First-principles data

Crystal  Space group  System  Functional  Result
IGZO  #10  V_In–Hf_In, Ga/Zn row ordering, q = -1, S = 1/2, one In site coordinated by 6 O (mean 2.19 Å) and another by 6 O (mean 2.19 Å), approximate point group C1  DD-PBE0 on HSE06 geometries  net unpaired spin on all gallium atoms combined 0.00 electrons; net unpaired spin on all hafnium atoms combined 0.00 electrons; net unpaired spin on all indium atoms combined -0.01 electrons; net unpaired spin on all oxygen atoms combined 1.00 electrons; net unpaired spin on all zinc atoms combined 0.01 electrons
gallium nitride  -  P_N, +1 charge state, S = 1/2, symmetry close to C1  PBEsol on HSE06 geometries  net unpaired spin on all gallium atoms combined 0.07 electrons; net unpaired spin on all nitrogen atoms combined 0.73 electrons; net unpaired spin on all phosphorus atoms combined 0.20 electrons